Relaxed structures from a DFT study of these cases:
- a layer of atomic O on the Ru(10-11) surface; 10.6 O atoms/nm²
- subsurface interstitial O under the Ru(10-11) surface
- inward diffusion of O at the Ru(10-11) surface
- outward diffusion of O at the Ru(10-11) surface
- the transition state for diffusion of O into the Ru(10-11) surface

They can include metastable forms, forms that only their symmetry keeps from distorting, and reference structures, such as a clean host or a free molecule. Many lattices were held, and may come from another functional. Learned potentials proposed many of the starting structures, and made any amorphous part.

A slab (7 O and 60 Ru atoms), relaxed in rev-vdW-DF2 with the first 20 atoms held:
67
Lattice="8.3445 0 0 -2.6488 7.9129 0 0 0 24.1" pbc="T T F"
Ru 7.756 1.501 5.5
Ru 5.557 3.083 5.5
Ru 3.358 4.666 5.5
Ru 1.16 6.248 5.5
Ru -1.039 7.831 5.5
Ru 4.023 0.952 5.843
Ru 1.825 2.535 5.843
Ru -0.374 4.117 5.843
Ru 5.772 5.7 5.843
Ru 3.573 7.283 5.843
Ru 5.997 1.376 7.556
Ru 3.798 2.958 7.556
Ru 1.6 4.541 7.556
Ru -0.599 6.123 7.556
Ru 5.547 7.706 7.556
Ru 2.264 0.827 7.899
Ru 0.066 2.41 7.899
Ru 6.212 3.992 7.899
Ru 4.013 5.575 7.899
Ru 1.814 7.158 7.899
Ru 4.241 1.25 9.621
Ru 2.04 2.833 9.621
Ru -0.158 4.417 9.626
Ru 5.986 5.999 9.621
Ru 3.787 7.583 9.621
Ru 0.501 0.703 9.958
Ru 6.654 2.289 9.968
Ru 4.454 3.863 9.958
Ru 2.257 5.451 9.954
Ru 0.055 7.035 9.954
Ru 2.474 1.116 11.664
Ru 0.278 2.71 11.669
Ru 6.429 4.287 11.668
Ru 4.221 5.866 11.665
Ru 2.026 7.453 11.666
Ru 7.1 0.59 12.024
Ru 4.902 2.172 12.025
Ru 2.681 3.738 12.011
Ru 0.492 5.32 12.025
Ru -1.703 6.892 12.01
Ru 0.714 0.971 13.753
Ru 6.859 2.572 13.778
Ru 4.642 4.15 13.753
Ru 2.458 5.731 13.754
Ru 0.259 7.315 13.755
Ru 3.137 2.009 14.036
Ru 4.858 6.777 14.036
Ru 5.314 0.426 14.074
Ru 0.938 3.61 14.058
Ru -1.27 5.2 14.058
Ru 7.32 0.907 15.8
Ru 5.133 2.484 15.796
Ru 2.875 4.024 15.784
Ru -1.492 7.168 15.783
Ru 0.735 5.663 15.858
Ru 3.601 0.456 16.108
Ru 1.315 1.979 16.062
Ru 5.407 5.041 16.061
Ru 3.234 6.723 16.107
Ru -0.829 3.486 16.199
O 5.395 0.536 17.07
O 2.948 2.21 17.102
O 5.106 6.665 17.1
O 2.237 5.31 17.187
O -0.072 6.975 17.189
O -0.198 1.952 17.339
O 5.86 3.596 17.337

A slab (7 O and 60 Ru atoms), relaxed in rev-vdW-DF2 with the first 20 atoms held:
67
Lattice="8.3445 0 0 -2.6488 7.9129 0 0 0 24.1" pbc="T T F"
Ru 7.756 1.501 5.5
Ru 5.557 3.083 5.5
Ru 3.358 4.666 5.5
Ru 1.16 6.248 5.5
Ru -1.039 7.831 5.5
Ru 4.023 0.952 5.843
Ru 1.825 2.535 5.843
Ru -0.374 4.117 5.843
Ru 5.772 5.7 5.843
Ru 3.573 7.283 5.843
Ru 5.997 1.376 7.556
Ru 3.798 2.958 7.556
Ru 1.6 4.541 7.556
Ru -0.599 6.123 7.556
Ru 5.547 7.706 7.556
Ru 2.264 0.827 7.899
Ru 0.066 2.41 7.899
Ru 6.212 3.992 7.899
Ru 4.013 5.575 7.899
Ru 1.814 7.158 7.899
Ru 4.234 1.252 9.622
Ru 2.043 2.83 9.621
Ru -0.163 4.416 9.623
Ru 5.987 5.999 9.617
Ru 3.789 7.577 9.623
Ru 0.504 0.701 9.959
Ru 6.647 2.277 9.956
Ru 4.451 3.866 9.958
Ru 2.249 5.444 9.956
Ru 0.055 7.03 9.96
Ru 2.476 1.121 11.672
Ru 0.27 2.701 11.668
Ru 6.422 4.281 11.672
Ru 4.22 5.866 11.672
Ru 2.024 7.442 11.667
Ru 7.092 0.579 12.017
Ru 4.893 2.16 12.026
Ru 2.693 3.743 12.027
Ru 0.496 5.326 12.017
Ru -1.704 6.906 12.032
Ru 0.716 0.992 13.74
Ru 6.858 2.567 13.744
Ru 4.671 4.17 13.749
Ru 2.456 5.735 13.745
Ru 0.263 7.323 13.742
Ru 5.311 0.449 14.017
Ru 0.94 3.596 14.018
Ru -1.274 5.201 14.041
Ru 4.887 6.773 14.041
Ru 3.137 2.04 14.057
Ru 7.232 0.757 15.782
Ru 5.084 2.45 15.813
Ru 2.909 4.016 15.817
Ru 0.619 5.511 15.784
Ru -1.478 7.222 15.75
Ru 5.298 5.042 16.111
Ru 3.567 0.278 16.165
Ru 1.327 1.89 16.167
Ru -0.828 3.437 16.187
Ru 3.072 6.644 16.191
O 5.516 0.752 16.968
O 1.178 3.882 16.97
O 1.921 0.351 17.315
O -0.334 1.812 17.289
O 5.899 3.584 17.33
O 3.726 5.157 17.33
O 1.37 6.588 17.287

A slab (7 O and 60 Ru atoms), relaxed in rev-vdW-DF2 with the first 20 atoms held:
67
Lattice="8.3445 0 0 -2.6488 7.9129 0 0 0 24.1" pbc="T T F"
Ru 7.756 1.501 5.5
Ru 5.557 3.083 5.5
Ru 3.358 4.666 5.5
Ru 1.16 6.248 5.5
Ru -1.039 7.831 5.5
Ru 4.023 0.952 5.843
Ru 1.825 2.535 5.843
Ru -0.374 4.117 5.843
Ru 5.772 5.7 5.843
Ru 3.573 7.283 5.843
Ru 5.997 1.376 7.556
Ru 3.798 2.958 7.556
Ru 1.6 4.541 7.556
Ru -0.599 6.123 7.556
Ru 5.547 7.706 7.556
Ru 2.264 0.827 7.899
Ru 0.066 2.41 7.899
Ru 6.212 3.992 7.899
Ru 4.013 5.575 7.899
Ru 1.814 7.158 7.899
Ru 4.24 1.25 9.628
Ru 2.038 2.835 9.628
Ru -0.161 4.418 9.617
Ru 5.989 5.999 9.616
Ru 3.791 7.584 9.619
Ru 0.509 0.699 9.955
Ru 6.655 2.286 9.953
Ru 4.451 3.87 9.956
Ru 2.252 5.45 9.955
Ru 0.058 7.036 9.966
Ru 2.481 1.129 11.668
Ru 0.288 2.705 11.663
Ru 6.413 4.281 11.672
Ru 4.224 5.862 11.662
Ru 2.023 7.45 11.674
Ru 7.075 0.57 12.006
Ru 4.883 2.151 12.032
Ru 2.698 3.738 12.024
Ru 0.492 5.339 12.026
Ru -1.696 6.914 12.014
Ru 0.68 0.98 13.731
Ru 6.887 2.573 13.708
Ru 2.457 5.734 13.743
Ru 4.663 4.149 13.78
Ru 0.282 7.319 13.76
Ru 4.886 6.75 14.029
Ru 5.348 0.447 14.056
Ru 3.121 2.034 14.067
Ru 0.933 3.615 14.063
Ru -1.27 5.199 14.068
Ru -1.445 7.256 15.732
Ru 7.275 0.848 15.805
Ru 5.176 2.481 15.79
Ru 0.718 5.674 15.826
Ru 2.888 3.903 15.882
Ru 1.352 1.856 16.068
Ru -0.771 3.554 16.094
Ru 5.327 5.248 16.104
Ru 3.071 6.676 16.076
Ru 3.524 0.417 16.281
O 3.716 2.382 17.084
O 1.093 3.55 17.085
O -1.27 5.229 17.082
O 4.716 6.957 17.107
O 6.613 2.155 17.199
O 1.802 0.381 17.348
O 1.559 6.725 17.34

A slab (7 O and 60 Ru atoms), relaxed in rev-vdW-DF2 with the first 20 atoms held:
67
Lattice="8.3445 0 0 -2.6488 7.9129 0 0 0 24.1" pbc="T T F"
Ru 7.756 1.501 5.5
Ru 5.557 3.083 5.5
Ru 3.358 4.666 5.5
Ru 1.16 6.248 5.5
Ru -1.039 7.831 5.5
Ru 4.023 0.952 5.843
Ru 1.825 2.535 5.843
Ru -0.374 4.117 5.843
Ru 5.772 5.7 5.843
Ru 3.573 7.283 5.843
Ru 5.997 1.376 7.556
Ru 3.798 2.958 7.556
Ru 1.6 4.541 7.556
Ru -0.599 6.123 7.556
Ru 5.547 7.706 7.556
Ru 2.264 0.827 7.899
Ru 0.066 2.41 7.899
Ru 6.212 3.992 7.899
Ru 4.013 5.575 7.899
Ru 1.814 7.158 7.899
Ru 4.236 1.251 9.613
Ru 2.044 2.832 9.619
Ru -0.158 4.418 9.622
Ru 5.984 6.003 9.618
Ru 3.789 7.579 9.613
Ru 0.506 0.704 9.958
Ru 6.65 2.283 9.957
Ru 4.453 3.868 9.958
Ru 2.258 5.455 9.961
Ru 0.059 7.038 9.962
Ru 2.461 1.119 11.688
Ru 0.279 2.709 11.668
Ru 6.427 4.29 11.668
Ru 4.226 5.855 11.688
Ru 2.039 7.471 11.676
Ru 7.115 0.564 11.998
Ru 4.87 2.179 11.998
Ru 2.677 3.724 12.022
Ru 0.503 5.338 12.026
Ru -1.716 6.886 12.021
Ru 6.853 2.567 13.581
Ru 2.449 5.759 13.736
Ru 0.284 7.316 13.736
Ru 0.708 1.009 13.797
Ru 4.678 4.157 13.798
Ru 3.143 2.031 14.042
Ru 4.875 6.792 14.043
Ru 0.908 3.617 14.08
Ru -1.257 5.175 14.08
Ru 5.316 0.435 14.162
O 6.761 2.441 15.52
Ru 2.857 4.103 15.698
Ru -1.416 7.177 15.699
Ru 0.763 5.698 15.9
Ru 3.563 0.355 16.089
Ru 7.382 0.655 16.08
Ru 1.396 2.041 16.134
Ru 4.871 2.462 16.083
Ru 5.437 5.136 16.135
Ru 3.152 6.659 16.088
Ru -0.63 3.762 16.541
O 3.21 1.993 17.164
O 2.258 5.243 17.226
O 4.817 6.845 17.163
O -0.144 6.97 17.226
O -0.031 2.008 17.444
O 5.86 3.774 17.445

A slab (7 O and 60 Ru atoms), relaxed in rev-vdW-DF2 with the first 20 atoms held:
67
Lattice="8.3445 0 0 -2.6488 7.9129 0 0 0 24.1" pbc="T T F"
Ru 7.756 1.501 5.5
Ru 5.557 3.083 5.5
Ru 3.358 4.666 5.5
Ru 1.16 6.248 5.5
Ru -1.039 7.831 5.5
Ru 4.023 0.952 5.843
Ru 1.825 2.535 5.843
Ru -0.374 4.117 5.843
Ru 5.772 5.7 5.843
Ru 3.573 7.283 5.843
Ru 5.997 1.376 7.556
Ru 3.798 2.958 7.556
Ru 1.6 4.541 7.556
Ru -0.599 6.123 7.556
Ru 5.547 7.706 7.556
Ru 2.264 0.827 7.899
Ru 0.066 2.41 7.899
Ru 6.212 3.992 7.899
Ru 4.013 5.575 7.899
Ru 1.814 7.158 7.899
Ru 4.24 1.25 9.61
Ru 2.038 2.831 9.626
Ru -0.16 4.417 9.626
Ru 5.985 5.995 9.616
Ru 3.785 7.577 9.614
Ru 0.505 0.699 9.959
Ru 6.651 2.288 9.966
Ru 4.453 3.862 9.964
Ru 2.258 5.452 9.962
Ru 0.054 7.035 9.956
Ru 2.467 1.116 11.68
Ru 0.279 2.717 11.657
Ru 6.432 4.275 11.688
Ru 4.224 5.861 11.682
Ru 2.036 7.466 11.671
Ru 7.104 0.588 11.989
Ru 4.889 2.177 12.004
Ru 2.684 3.729 12.021
Ru 0.502 5.33 12.028
Ru -1.702 6.877 11.998
Ru 0.757 0.973 13.746
Ru 2.436 5.745 13.745
Ru 0.281 7.316 13.732
Ru 6.813 2.606 13.754
Ru 4.678 4.155 13.786
Ru 3.122 2.022 14.048
Ru 4.87 6.772 14.049
Ru 5.295 0.439 14.107
Ru 0.9 3.582 14.068
Ru -1.274 5.18 14.071
O 7.289 0.741 14.836
Ru 2.867 4.096 15.695
Ru -1.399 7.156 15.734
Ru 4.984 2.526 15.945
Ru 0.711 5.639 15.857
Ru 3.627 0.352 16.078
Ru 1.402 2.026 16.087
Ru 3.105 6.657 16.14
Ru -0.896 3.356 16.21
Ru 5.434 5.122 16.155
Ru 7.632 0.568 16.795
O 3.291 1.994 17.099
O 2.174 5.198 17.204
O -0.082 6.951 17.217
O 5.833 3.638 17.402
O 4.664 6.631 17.369
O 0.033 2.19 17.572

A slab (7 O and 60 Ru atoms), relaxed in rev-vdW-DF2 with the first 20 atoms held:
67
Lattice="8.3445 0 0 -2.6488 7.9129 0 0 0 24.1" pbc="T T F"
Ru 7.756 1.501 5.5
Ru 5.557 3.083 5.5
Ru 3.358 4.666 5.5
Ru 1.16 6.248 5.5
Ru -1.039 7.831 5.5
Ru 4.023 0.952 5.843
Ru 1.825 2.535 5.843
Ru -0.374 4.117 5.843
Ru 5.772 5.7 5.843
Ru 3.573 7.283 5.843
Ru 5.997 1.376 7.556
Ru 3.798 2.958 7.556
Ru 1.6 4.541 7.556
Ru -0.599 6.123 7.556
Ru 5.547 7.706 7.556
Ru 2.264 0.827 7.899
Ru 0.066 2.41 7.899
Ru 6.212 3.992 7.899
Ru 4.013 5.575 7.899
Ru 1.814 7.158 7.899
Ru 4.23 1.242 9.625
Ru 2.045 2.82 9.638
Ru -0.157 4.419 9.634
Ru 5.972 6 9.638
Ru 3.781 7.57 9.625
Ru 2.276 5.392 9.913
Ru -0.007 7.036 9.914
Ru 0.499 0.705 9.964
Ru 6.662 2.3 9.981
Ru 4.456 3.862 9.964
Ru 1.869 7.234 11.517
Ru 2.483 1.129 11.697
Ru 0.315 2.741 11.687
Ru 6.446 4.335 11.686
Ru 4.228 5.878 11.696
Ru 7.315 0.635 12.048
Ru 4.874 2.393 12.049
Ru 2.694 3.756 12.056
Ru 0.469 5.292 12.083
Ru -1.693 6.914 12.056
O 5.457 0.628 12.523
Ru 0.777 1.015 13.837
Ru 4.66 4.226 13.838
Ru 2.452 5.773 13.789
Ru 0.297 7.324 13.789
Ru 6.885 2.612 13.856
Ru 3.178 2.053 14.096
Ru 0.934 3.639 14.106
Ru -1.246 5.207 14.105
Ru 4.883 6.832 14.096
Ru 5.356 0.488 14.452
Ru 2.874 4.112 15.794
Ru -1.414 7.2 15.792
Ru 0.776 5.717 15.94
Ru 7.412 0.865 15.989
Ru 5.06 2.559 15.991
Ru 3.575 0.457 16.201
Ru 1.398 2.06 16.158
Ru -0.852 3.457 16.228
Ru 5.453 5.148 16.159
Ru 3.243 6.702 16.201
O 3.226 2.212 17.143
O 5.018 6.929 17.143
O 2.257 5.314 17.275
O -0.079 6.994 17.273
O -0.107 2.022 17.441
O 5.896 3.709 17.442

A slab (7 O and 60 Ru atoms), relaxed in rev-vdW-DF2 with the first 20 atoms held:
67
Lattice="8.3445 0 0 -2.6488 7.9129 0 0 0 24.1" pbc="T T F"
Ru 7.756 1.501 5.5
Ru 5.557 3.083 5.5
Ru 3.358 4.666 5.5
Ru 1.16 6.248 5.5
Ru -1.039 7.831 5.5
Ru 4.023 0.952 5.843
Ru 1.825 2.535 5.843
Ru -0.374 4.117 5.843
Ru 5.772 5.7 5.843
Ru 3.573 7.283 5.843
Ru 5.997 1.376 7.556
Ru 3.798 2.958 7.556
Ru 1.6 4.541 7.556
Ru -0.599 6.123 7.556
Ru 5.547 7.706 7.556
Ru 2.264 0.827 7.899
Ru 0.066 2.41 7.899
Ru 6.212 3.992 7.899
Ru 4.013 5.575 7.899
Ru 1.814 7.158 7.899
Ru 4.226 1.259 9.623
Ru 2.041 2.821 9.622
Ru -0.161 4.415 9.631
Ru 5.974 5.997 9.622
Ru 3.799 7.573 9.623
Ru 2.264 5.429 9.944
Ru 0.03 7.035 9.944
Ru 0.494 0.701 9.974
Ru 6.648 2.282 9.981
Ru 4.455 3.856 9.973
Ru 2.032 7.462 11.491
Ru 2.469 1.123 11.703
Ru 0.283 2.719 11.694
Ru 6.434 4.298 11.695
Ru 4.228 5.863 11.702
Ru 7.109 0.614 12.046
Ru 4.921 2.19 12.045
Ru 2.7 3.71 12.022
Ru 0.495 5.326 12.033
Ru -1.737 6.904 12.023
O 1.995 7.41 13.408
Ru 6.948 2.699 13.748
Ru 0.722 1.012 13.832
Ru 4.677 4.172 13.831
Ru 2.503 5.588 13.784
Ru 0.106 7.313 13.786
Ru 3.171 2.054 14.112
Ru 0.958 3.597 14.111
Ru -1.29 5.216 14.113
Ru 4.888 6.825 14.112
Ru 5.581 0.798 14.429
Ru 2.883 4.126 15.77
Ru -1.401 7.21 15.772
Ru 0.744 5.67 15.891
Ru 3.631 0.397 16.142
Ru 7.467 0.785 16.122
Ru 4.969 2.582 16.121
Ru 3.172 6.736 16.142
Ru 1.419 2.06 16.173
Ru -0.887 3.407 16.224
Ru 5.449 5.163 16.172
O 3.274 2.026 17.214
O 2.236 5.296 17.241
O 4.83 6.913 17.214
O -0.084 6.965 17.241
O -0.076 2.044 17.487
O 5.908 3.741 17.487

A slab (7 O and 60 Ru atoms), relaxed in rev-vdW-DF2 with the first 20 atoms held:
67
Lattice="8.3445 0 0 -2.6488 7.9129 0 0 0 24.1" pbc="T T F"
Ru 7.756 1.501 5.5
Ru 5.557 3.083 5.5
Ru 3.358 4.666 5.5
Ru 1.16 6.248 5.5
Ru -1.039 7.831 5.5
Ru 4.023 0.952 5.843
Ru 1.825 2.535 5.843
Ru -0.374 4.117 5.843
Ru 5.772 5.7 5.843
Ru 3.573 7.283 5.843
Ru 5.997 1.376 7.556
Ru 3.798 2.958 7.556
Ru 1.6 4.541 7.556
Ru -0.599 6.123 7.556
Ru 5.547 7.706 7.556
Ru 2.264 0.827 7.899
Ru 0.066 2.41 7.899
Ru 6.212 3.992 7.899
Ru 4.013 5.575 7.899
Ru 1.814 7.158 7.899
Ru 4.234 1.247 9.586
Ru 2.031 2.835 9.632
Ru -0.155 4.421 9.642
Ru 5.992 5.991 9.632
Ru 3.786 7.577 9.586
Ru 0.502 0.718 9.949
Ru 4.468 3.868 9.95
Ru 6.66 2.298 9.977
Ru 2.265 5.46 9.969
Ru 0.062 7.046 9.97
Ru 2.433 1.125 11.701
Ru 0.282 2.727 11.72
Ru 6.443 4.298 11.719
Ru 4.241 5.829 11.7
Ru 2.027 7.454 11.68
Ru 7.197 0.446 11.897
Ru 4.735 2.218 11.897
Ru 2.677 3.75 12.045
Ru -1.691 6.894 12.046
Ru 0.516 5.355 12.068
O 6.121 1.548 13.046
Ru 0.748 1.026 13.807
Ru 4.681 4.201 13.808
Ru 2.488 5.759 13.78
Ru 0.272 7.352 13.781
Ru 7.06 2.854 14.042
Ru 3.169 2.053 14.086
Ru 1.038 3.666 14.116
Ru -1.252 5.314 14.117
Ru 4.887 6.823 14.086
Ru 5.262 0.355 14.278
Ru 2.908 4.089 15.835
Ru -1.445 7.223 15.835
Ru 0.78 5.722 15.945
Ru 7.371 0.914 15.967
Ru 5.121 2.534 15.966
Ru 3.593 0.447 16.159
Ru 1.389 2.05 16.151
Ru 5.449 5.134 16.153
Ru 3.229 6.715 16.158
Ru -0.794 3.536 16.378
O 3.236 2.234 17.099
O 5.034 6.946 17.1
O 2.279 5.337 17.277
O -0.061 7.022 17.277
O -0.114 1.994 17.458
O 5.872 3.69 17.458

A slab (7 O and 60 Ru atoms), relaxed in rev-vdW-DF2 with the first 20 atoms held:
67
Lattice="8.3445 0 0 -2.6488 7.9129 0 0 0 24.1" pbc="T T F"
Ru 7.756 1.501 5.5
Ru 5.557 3.083 5.5
Ru 3.358 4.666 5.5
Ru 1.16 6.248 5.5
Ru -1.039 7.831 5.5
Ru 4.023 0.952 5.843
Ru 1.825 2.535 5.843
Ru -0.374 4.117 5.843
Ru 5.772 5.7 5.843
Ru 3.573 7.283 5.843
Ru 5.997 1.376 7.556
Ru 3.798 2.958 7.556
Ru 1.6 4.541 7.556
Ru -0.599 6.123 7.556
Ru 5.547 7.706 7.556
Ru 2.264 0.827 7.899
Ru 0.066 2.41 7.899
Ru 6.212 3.992 7.899
Ru 4.013 5.575 7.899
Ru 1.814 7.158 7.899
Ru 4.236 1.248 9.627
Ru 2.041 2.827 9.628
Ru -0.148 4.433 9.608
Ru 5.98 5.998 9.629
Ru 3.785 7.578 9.627
Ru 0.517 0.676 9.944
Ru 6.647 2.28 9.892
Ru 4.424 3.87 9.944
Ru 2.257 5.457 9.978
Ru 0.061 7.038 9.978
Ru 0.422 2.669 11.628
Ru 6.343 4.414 11.629
Ru 2.471 1.12 11.707
Ru 4.224 5.864 11.706
Ru 2.023 7.449 11.706
Ru 2.7 3.719 12.045
Ru 0.492 5.323 12.05
Ru -1.73 6.908 12.045
Ru 7.097 0.523 12.052
Ru 4.837 2.15 12.053
O 6.906 2.639 12.297
Ru 2.428 5.715 13.776
Ru 0.25 7.283 13.776
Ru 0.713 0.971 13.858
Ru 4.638 4.153 13.858
Ru 3.132 2.003 14.096
Ru 0.886 3.574 14.12
Ru -1.292 5.142 14.121
Ru 4.849 6.773 14.096
Ru 5.284 0.388 14.204
Ru 6.805 2.502 14.206
Ru 2.832 4.068 15.742
Ru -1.442 7.145 15.741
Ru 0.707 5.625 15.913
Ru 3.576 0.34 16.133
Ru 7.364 0.768 16.059
Ru 4.982 2.484 16.059
Ru 3.13 6.666 16.132
Ru 1.367 2.008 16.184
Ru 5.413 5.104 16.185
Ru -0.895 3.4 16.399
O 3.175 1.975 17.184
O 2.208 5.23 17.241
O 4.806 6.807 17.186
O -0.143 6.923 17.242
O -0.111 1.908 17.516
O 5.786 3.671 17.517

A slab (7 O and 60 Ru atoms), relaxed in rev-vdW-DF2 with the first 20 atoms held:
67
Lattice="8.3445 0 0 -2.6488 7.9129 0 0 0 24.1" pbc="T T F"
Ru 7.756 1.501 5.5
Ru 5.557 3.083 5.5
Ru 3.358 4.666 5.5
Ru 1.16 6.248 5.5
Ru -1.039 7.831 5.5
Ru 4.023 0.952 5.843
Ru 1.825 2.535 5.843
Ru -0.374 4.117 5.843
Ru 5.772 5.7 5.843
Ru 3.573 7.283 5.843
Ru 5.997 1.376 7.556
Ru 3.798 2.958 7.556
Ru 1.6 4.541 7.556
Ru -0.599 6.123 7.556
Ru 5.547 7.706 7.556
Ru 2.264 0.827 7.899
Ru 0.066 2.41 7.899
Ru 6.212 3.992 7.899
Ru 4.013 5.575 7.899
Ru 1.814 7.158 7.899
Ru 4.241 1.251 9.624
Ru 2.039 2.833 9.624
Ru -0.16 4.419 9.622
Ru 5.987 5.994 9.622
Ru 3.788 7.585 9.616
Ru 2.259 5.449 9.949
Ru 0.506 0.696 9.96
Ru 6.655 2.285 9.963
Ru 4.453 3.865 9.959
Ru 0.053 7.038 9.958
Ru 2.477 1.123 11.684
Ru 0.272 2.697 11.666
Ru 6.42 4.283 11.662
Ru 4.228 5.862 11.658
Ru 2.025 7.458 11.658
Ru 7.106 0.588 12.028
Ru 4.881 2.171 12.047
Ru 2.693 3.729 12.014
Ru 0.493 5.308 12.013
Ru -1.71 6.922 12.019
Ru 2.444 5.771 13.681
Ru 0.27 7.306 13.705
Ru 0.741 1.025 13.778
Ru 6.864 2.575 13.797
Ru 4.667 4.153 13.764
Ru 0.91 3.658 14.023
Ru 4.859 6.764 14.021
Ru 5.301 0.44 14.094
Ru 3.169 2.022 14.06
Ru -1.268 5.161 14.083
Ru 2.845 4.116 15.687
Ru 7.244 0.826 15.752
Ru 0.775 5.668 15.838
Ru -1.444 7.116 15.755
O 0.89 1.184 15.898
Ru 5.121 2.482 15.978
Ru 3.617 0.328 16.12
Ru 5.429 5.08 16.092
Ru 3.178 6.701 16.06
Ru -0.856 3.51 16.161
Ru 2.063 2.324 17.041
O 4.944 6.815 17.058
O 2.26 5.301 17.197
O -0.073 6.897 17.218
O 5.892 3.665 17.416
O 3.881 1.735 17.487
O 0.438 3.048 17.557

A slab (7 O and 60 Ru atoms), relaxed in rev-vdW-DF2 with the first 20 atoms held:
67
Lattice="8.3445 0 0 -2.6488 7.9129 0 0 0 24.1" pbc="T T F"
Ru 7.756 1.501 5.5
Ru 5.557 3.083 5.5
Ru 3.358 4.666 5.5
Ru 1.16 6.248 5.5
Ru -1.039 7.831 5.5
Ru 4.023 0.952 5.843
Ru 1.825 2.535 5.843
Ru -0.374 4.117 5.843
Ru 5.772 5.7 5.843
Ru 3.573 7.283 5.843
Ru 5.997 1.376 7.556
Ru 3.798 2.958 7.556
Ru 1.6 4.541 7.556
Ru -0.599 6.123 7.556
Ru 5.547 7.706 7.556
Ru 2.264 0.827 7.899
Ru 0.066 2.41 7.899
Ru 6.212 3.992 7.899
Ru 4.013 5.575 7.899
Ru 1.814 7.158 7.899
Ru 4.237 1.249 9.62
Ru 2.039 2.835 9.62
Ru -0.159 4.415 9.634
Ru 5.989 5.999 9.619
Ru 3.787 7.58 9.62
Ru 0.504 0.702 9.956
Ru 6.654 2.29 9.968
Ru 4.452 3.865 9.956
Ru 2.254 5.447 9.951
Ru 0.053 7.03 9.951
Ru 2.472 1.103 11.675
Ru 0.27 2.705 11.671
Ru 6.426 4.28 11.67
Ru 4.21 5.859 11.675
Ru 2.035 7.465 11.653
Ru 7.094 0.586 12.024
Ru 4.901 2.165 12.024
Ru 2.675 3.736 12.012
Ru 0.492 5.321 12.043
Ru -1.703 6.887 12.011
Ru 2.511 5.706 13.713
Ru 0.217 7.358 13.713
Ru 0.721 0.984 13.752
Ru 6.852 2.564 13.787
Ru 4.652 4.161 13.752
Ru 3.127 2.051 14.025
Ru 4.9 6.781 14.025
Ru 5.351 0.478 14.099
Ru 0.931 3.594 14.071
Ru -1.285 5.189 14.07
O 1.362 6.529 15.285
Ru 7.338 0.808 15.825
Ru 5.03 2.465 15.829
Ru 2.853 4.028 15.799
Ru -1.484 7.149 15.798
Ru 3.559 0.436 16.083
Ru 1.317 1.991 16.093
Ru 5.418 5.045 16.093
Ru 3.234 6.679 16.085
Ru -0.945 3.327 16.264
Ru 0.397 5.19 16.43
O 3.094 2.105 17.077
O 4.965 6.762 17.078
O 2.255 5.267 17.262
O -0.119 6.976 17.262
O -0.204 1.836 17.383
O 5.752 3.554 17.384

A slab (7 O and 60 Ru atoms), relaxed in rev-vdW-DF2 with the first 20 atoms held:
67
Lattice="8.3445 0 0 -2.6488 7.9129 0 0 0 24.1" pbc="T T F"
Ru 7.756 1.501 5.5
Ru 5.557 3.083 5.5
Ru 3.358 4.666 5.5
Ru 1.16 6.248 5.5
Ru -1.039 7.831 5.5
Ru 4.023 0.952 5.843
Ru 1.825 2.535 5.843
Ru -0.374 4.117 5.843
Ru 5.772 5.7 5.843
Ru 3.573 7.283 5.843
Ru 5.997 1.376 7.556
Ru 3.798 2.958 7.556
Ru 1.6 4.541 7.556
Ru -0.599 6.123 7.556
Ru 5.547 7.706 7.556
Ru 2.264 0.827 7.899
Ru 0.066 2.41 7.899
Ru 6.212 3.992 7.899
Ru 4.013 5.575 7.899
Ru 1.814 7.158 7.899
Ru 4.238 1.253 9.618
Ru 2.042 2.832 9.619
Ru -0.16 4.42 9.621
Ru 5.987 5.998 9.621
Ru 3.785 7.58 9.617
Ru 0.503 0.7 9.956
Ru 6.651 2.287 9.964
Ru 4.451 3.869 9.96
Ru 2.256 5.445 9.955
Ru 0.061 7.035 9.955
Ru 2.467 1.109 11.675
Ru 0.276 2.714 11.659
Ru 6.424 4.277 11.683
Ru 4.224 5.868 11.681
Ru 2.045 7.468 11.666
Ru 7.103 0.586 12.009
Ru 4.91 2.162 12.03
Ru 2.69 3.739 12.014
Ru 0.502 5.33 12.022
Ru -1.715 6.882 12.022
Ru 0.744 1.004 13.698
Ru 6.865 2.595 13.727
Ru 2.432 5.742 13.744
Ru 0.283 7.318 13.716
Ru 4.679 4.176 13.781
Ru 3.128 2.041 14.047
Ru 5.291 0.487 14.072
Ru 0.907 3.579 14.053
Ru -1.259 5.183 14.08
Ru 4.911 6.788 14.058
O 6.824 0.175 15.41
Ru 2.851 4.096 15.679
Ru -1.393 7.2 15.709
Ru 4.981 2.555 15.888
Ru 0.69 5.644 15.859
Ru 3.643 0.36 16.077
Ru 1.412 1.981 16.069
Ru -0.907 3.304 16.166
Ru 5.47 5.148 16.181
Ru 3.091 6.596 16.217
Ru 7.816 0.648 17.064
O 3.299 2.019 17.067
O 2.142 5.163 17.221
O -0.07 6.963 17.209
O 5.83 3.613 17.375
O 4.75 6.642 17.4
O 0.143 2.396 17.596
